{"compound": "orthorhombic platinum palladium silicide (PtPd5Si3)", "space_group": "Amm2", "method": "rev-vdW-DF2", "density of states within about 0.4 eV of the Fermi level [states/eV per atom]": 0.223}
{"compound": "tetragonal HZO", "space_group": "I4_1/a", "system": "Cu replacing Zr (CuZr), on 1 of 4 sublattice sites", "method": "r2SCAN", "net spin moment of the cell [μB]": 1, "largest spin moment on one atom [μB]": 0.373}
{"compound": "Fe3Ge", "space_group": "Pm-3m", "system": "(111) surface, 8.3 Å film", "method": "PBEsol", "density of states within about 0.2 eV of the Fermi level [states/eV per atom]": 0.672, "spin polarisation near the Fermi level [%]": -51.66, "largest spin moment on one atom [μB]": 2.262}
{"compound": "orthorhombic cobalt nickel boride (CoNiB)", "space_group": "Fmmm", "system": "neutral B-site vacancy (VB), in-plane biaxial strain of -2.4%, (100)-oriented ({001} in the tetragonal setting), supercell size 24 atoms, elemental reference states", "method": "MACE-MPA-0 (machine-learned potential)", "formation energy [eV]": 1.23}
{"compound": "HfTiN2Cl2", "space_group": "P21/m", "method": "PBE+D3(BJ)", "remark": "without LO-TO splitting", "highest zone-center phonon [cm⁻¹]": 783}
{"compound": "rhombohedral magnesium zirconium nitride (MgZrN2)", "space_group": "R-3m", "system": "(11-20) face, film 8.0 angstroms in thickness", "method": "r2SCAN+rVV10", "remark": "doubtful: it includes the strain energy of another functional's geometry", "surface energy [J/m²]": 3.00}
{"compound": "zinc-blende SiGe (110) surface", "system": "slab thickness 3.9 Å, H-passivated", "method": "PW91", "ionization energy [eV]": 5.08}
{"compound": "CaMg14Mn", "space_group": "Amm2", "system": "neutral Mg vacancy (site 6 of 7), 32-atom cell, from the pure elements", "method": "LDA", "remark": "doubtful: it includes the strain energy of another functional's geometry", "formation energy [eV]": 0.80}
{"compound": "rhombohedral BiSbSeTe2", "space_group": "R3m", "system": "Ge replacing Sb (GeSb), on 1 of 7 sublattice sites", "method": "LDA", "computed gap between filled and empty levels [eV]": 0.000}
{"compound": "Ti2Al2CN", "space_group": "Imm2", "system": "(010) surface, 4.2 Å film", "method": "PBE", "remark": "doubtful: it includes the strain energy of another functional's geometry", "surface energy [J/m²]": 1.18}
{"compound": "orthorhombic iridium nickel silicide (Ir2NiSi6)", "space_group": "Immm", "system": "(100) face, film 7.8 angstroms in thickness", "method": "LDA", "mean distance to the nearest neighbour [Å]": 2.341, "distance between the film's outermost nuclei [Å]": 5.809, "shortest distance between two atoms [Å]": 2.299}
{"compound": "orthorhombic Cd2ZnS2Se (010) surface", "space_group": "Imm2", "system": "film 18.2 angstroms in thickness", "method": "PBE", "ionization energy [eV]": 5.69}
{"compound": "cubic Ti4Co4Sb3As", "space_group": "P-43m", "method": "PBE", "remark": "doubtful", "hole mass (harmonic mean over directions) [m_e]": 0.749}
{"compound": "LaSiGeNbO8", "space_group": "I-4m2", "method": "PBEsol", "remark": "doubtful", "electron effective mass [electron masses]": 2.73}
{"compound": "trigonal tin silicide (SnSi3)", "space_group": "P3m1", "method": "GFN1-xTB (tight binding)", "bulk modulus [GPa]": 74}
{"compound": "NaLiGa8", "space_group": "C2/m", "system": "neutral Li interstitial, 30-atom cell, from the pure elements", "method": "PBEsol", "formation energy [eV]": -0.21}